gas-phase oxidative addition of CH4 to Rh(Me-amd)(CO) to give RhH(Me-amd)(CH3)(CO), Me-amd: N,N'-dimethylacetamidinate by transition-state theory with Eckart tunneling on ωB97M-V//ωB97X-D3(BJ) (remark: this method missed its lab check on rates; overstated, as the saddle lies below the reactants; may be far slower at low pressure) → log10 P_rxn (per collision, T = 100 °C, high-pressure limit) -3.1, log10 P_rxn (per collision, T = 200 °C, high-pressure limit) -3.3, log10 P_rxn (per collision, T = 300 °C, high-pressure limit) -3.4, log10 P_rxn (per collision, T = 400 °C, high-pressure limit) -3.4
a single W adatom at an A step (with a square microfacet) of Re(0001) by transition-state theory on PBEsol with r2SCAN+rVV10's prefactor (remark: the same calculation in r2SCAN+rVV10 missed its lab check on barriers) → hop frequency per pathway on the terrace at 25 °C 5000 s⁻¹, hop frequency per pathway on the terrace at 100 °C 280000 s⁻¹, hop frequency per pathway on the terrace at 250 °C 2.8e+07 s⁻¹, hop frequency per pathway on the terrace at 400 °C 3.5e+08 s⁻¹
3C-silicon carbide [F-43m], Mg_Si center, 3C, q = 0, S = 1, ~C_3v by r2SCAN on HSE06 geometries (remark: such values missed their lab check; not corrected for spin contamination) → spin-spin contribution to the zero-field splitting D 1589 MHz, magnitude of the transverse zero-field splitting from dipolar spin-spin coupling alone 0.00 MHz
elementary step CH3CH2OH* → CH3CHOH* + H* on Rh(111) precovered with 1.9 cyclopentadienyl groups per nm², 1.57 nm² surface supercell by rev-vdW-DF2 (remark: this method missed its lab check on clean surfaces' barriers) → barrier height from the adsorbed reactant to the transition state 0.62 eV, activation energy of the reverse reaction from the separately adsorbed products 0.73 eV
elementary step CH3CH2I* → CH2CH2I* + H* on Ir(111) precovered with 1.9 cyclopentadienyl groups per nm², 1.61 nm² surface supercell by harmonic transition-state theory on RPBE//rev-vdW-DF2 (remark: the layer has a lower arrangement that the search missed; further bonds break past the saddle) → base-10 logarithm of the per-site reverse rate constant in s⁻¹ at 300 °C and unit coverages 12.7
a-InGaZnO (In:Ga:Zn = 1:1:2), O atom (bonded to 1 Ga and 3 Zn; 3.14 Å from the defect) at interstitial H (charge -1; as a hydroxyl; nearest metals Zn at 2.4 Å, Zn at 2.5 Å, Zn at 2.5 Å, Ga at 2.5 Å and Zn at 2.9 Å) by LAK on r2SCAN geometries (remark: such values missed their lab check; a learned potential made the glass; it may ionize in a larger cell; metals trap two of the electrons, and in HSE06 such forms are almost never as stable as charge +1) → ¹⁷O quadrupole coupling constant (C_Q) 1.97 MHz
reaction Ru(cymene)(chd)* → Ru(cymene)* + chd* on Ru(0001) precovered with 3.8 NH per nm², 1.59 nm² cell, chd: 1,3-cyclohexadiene, cymene: p-cymene by harmonic transition-state theory on optB88-vdW//rev-vdW-DF2 (remark: the same calculation in rev-vdW-DF2 missed its lab check on clean surfaces' barriers; the path may rise further; only an estimate, as no saddle converged; may be too fast, as any rise to the separated fragments isn't counted) → base-10 logarithm of the forward reaction rate constant in s⁻¹ at 200 °C -1.1, base-10 logarithm of the forward reaction rate constant in s⁻¹ at 300 °C 1.3, base-10 logarithm of the forward reaction rate constant in s⁻¹ at 400 °C 3.0
gas-phase dissociation GaCl2(dmae)⁺ → GaCl2 + dmae⁺ (rearranged), dmae: 2-dimethylaminoethoxo by ωB97M-V//ωB97X-D3(BJ) (remark: not checked against measurements) → dissociation energy D_0 0.41 eV
IGZO (InGaZnO4) [P2/m], Li_Zn-Sn_In pair, with an ordered cation distribution, In sublattice site surrounded by 6 O at 2.19 Å on average, net spin moment 2 μB when the charge is +2 and 1 μB when it is +1 by hybrid DFT (HSE06) (remark: the pair isn't bound at some charges; one charge would lose its carrier to a band; such values missed their lab check) → ħΩ (charge +2, +2/+1 configuration coordinate) 27 meV, ΔE_rel at q = +1, initial geometry q = +2 1.17 eV, Huang–Rhys factor in charge state +1, starting from the geometry of charge state +2 31, ħΩ (charge +1, +2/+1 configuration coordinate) 33 meV, emission FWHM at 0 K for electron capture in charge state +2 0.52 eV
W on Ga's site near the interface of amorphous Al2O3 on amorphous InGaZnO4, 0.6 Å into the amorphous InGaZnO4 from interface 2, at a site bonded to 5 O by hybrid DFT (HSE06) (remark: one site in one model; shallow levels aren't counted) → most stable charge state over the full EF range of the a-InGaZnO4 bandgap 3 e
hydroxylated m-HfO2(-111) (2.3 terminal OH and 2.3 μ-OH per nm²), band of the twist of CH2 bonded to C and Si (mixed with the rock of CH3 bonded to C; the higher in wavenumber of 2 such; one mode per cell) at the reacting site after the step O-H* + Si(nPr)Cl3 → O-Si(nPr)Cl2* + HCl, 1.3 nm² supercell by r2SCAN+rVV10 (remark: such values missed their lab check in r2SCAN+rVV10; the product may have lower forms) → harmonic wavenumber 1241 1/cm, harmonic vibrational frequency upon H-to-D isotopic substitution 1007 1/cm
interstitial O near the a-HfO2/a-Al2O3 interface, 0.1 Å into amorphous Al2O3 from interface 2, bonded to 1 Al + 2 Hf + 1 O at charge 0 and to 1 Al + 2 Hf at charge -2 by hybrid DFT (HSE06) (remark: one site in one model) → spin-only total magnetic moment of the supercell, charge state -2 0.00 μB, d_min of the O atom (bond to Al, q = -2) 1.895 angstrom, partial charge of the oxygen atom from intrinsic atomic orbitals, charge state -2 -0.77 e
hydroxylated α-cristobalite SiO2(101) (single silanols, 4.9 OH/nm²), band of the symmetric C-H stretch of CH2 bonded to C and O (one mode per cell) at the reacting site after the step O-H* + SiMe3(OEt) → O-SiMe2(OEt)* + CH4, 1.6 nm² supercell by DFT-PBEsol (remark: not checked against measurements; the product may have lower forms; rough, from few k-points) → IR intensity per cell summed over both in-plane directions 0.6 km/mol
CHCH2NH2 adsorbed on Co/Si-terminated CoSi2(110) by RPBE//rev-vdW-DF2 (remark: the same calculation in rev-vdW-DF2 missed its lab check) → ΔE_form with CH4, NH3 and H2 gases as the energy reference 2.13 eV
amorphous In-Ga-Zn oxide (In:Ga:Zn = 1:3:6), Zn atom (bonded to 3 O; to 4 O without the defect; 1.80 Å from the defect) at an O vacancy (charge 0; the missing O was bonded to 4 Zn; nearest metals Zn at 1.6 Å, Zn at 1.8 Å, Zn at 1.9 Å, Zn at 2.6 Å and Ga at 3.5 Å) by DFT (r2SCAN) (remark: not checked against measurements; a learned potential made the glass; with the core hole its sign may differ) → initial-state ΔBE(Zn 1s) vs. the Zn mean in the defect-free film 0.43 eV, Zn 1s binding energy shift without final-state effects, relative to the same atom in the absence of the defect 0.71 eV
GaP (F-43m) with C replacing 3.12% of the P atoms (7.7×10²⁰ cm⁻³), periodic neutral impurities, r2SCAN lattice of the undoped host, spin-orbit coupling neglected by TASK on r2SCAN geometries (remark: the same calculation in HSE06 missed its lab check) → rigid-band m*_opt of the dopant-free host at matched hole concentration 0.436 m_e, unscreened Drude plasma frequency of the pure host with equivalent rigid-band hole doping 1.56 eV